(100)-oriented Fe2Ni5 surface (C2/m), 5.0 Å film; PBEsol; surface energy: 2.6 J/m2
Sc3RuCo2Ga3 (P31m); PBEsol+DMFT; largest lasting magnetic moment of any d shell in the paramagnetic regime: 0.287 μB; largest instantaneous d-shell magnetic moment: 1.454 μB
SrGeS3 (Pm-3m); HSE06; density of states within about 0.4 eV of the Fermi energy: 0.361 states/eV per atom
Hg2Al5In3Sb8Te2 (Pm); SCAN (remark: doubtful: it includes the strain energy of another functional's geometry); ΔH_mix relative to HgIn4Sb4Te (R3m) and HgAl4Sb4Te (R3m): 5.487 meV/atom
C15 TiCo2 (Fd-3m), Ga_Co defect, 25% Ga; r2SCAN; length of lattice vector a: 6.710 Å; average distance from the dopant site to its 6 nearest neighbors: 2.339 Å; atomic volume change ΔΩ/Ω_0: 5.988 %
TaNbMo2C2 (P3m1), neutral B interstitial, 24-atom cell; r2SCAN; density of states within about 0.4 eV of the Fermi energy: 0.395 states/eV per atom
Zr2Al3, (110) film, about 9 Å thick ({210} on the underlying cubic axes), with Zn for the outermost Al; PBEsol; E_vac − E_F: 3.5 eV
Pd8AgZn2 (C2/m); HSE06; theoretical energy gap: 0.0 eV